Calculated properties

* bare Ru(0001) versus amorphous Al2O3 with 7.2 OH per nm², initial uptake of tricarbonyl(trimethylenemethane)ruthenium after the inhibitor acetic acid (100 Pa; a layer with a one-molecule gap in each cell wherever it stays), precursor at 10 Pa: transition-state theory on r2SCAN+rVV10 (no better than guessing on published processes) (remark: this method missed its lab check on sticking probabilities; first steps on ideal surfaces, not a film's selectivity; one patch of a glass that a learned potential made; the slab has a lower form; this approach missed its lab check on selectivity; uptake on Al2O3 is rough; uptake on Ru(0001) is rough) log10 of the Ru(0001)/Al2O3 uptake rate ratio at 150 °C -0.7, log10 of the Ru(0001)/Al2O3 uptake rate ratio at 250 °C -0.5, log10 of the Ru(0001)/Al2O3 uptake rate ratio at 350 °C -0.3